At the a mean-field microkinetic model on RPBE//rev-vdW-DF2 (worse than guessing on published processes) level, thermal ALD of Mo on Mo(110) from Mo(CH2CHCH2)4, then CH3CH(CH3)OH (doses: 10 Pa for 2 s then 100 Pa for 10 s, with 5 s purges) (remark: this model missed its lab check; the precursor already loosens a ligand as it lands; the model has no sink for the precursor's carbon, so any that stays limits growth; no growth of Mo, with solid C favoured; that may be false, as this functional puts deposition too far uphill) shows a net growth per cycle (GPC) of Mo at 100 °C of 0.00 atoms/nm², a net growth per cycle (GPC) of Mo at 200 °C of 0.00 atoms/nm², a net growth per cycle (GPC) of Mo at 300 °C of 0.00 atoms/nm² and a net growth per cycle (GPC) of Mo at 400 °C of 0.00 atoms/nm².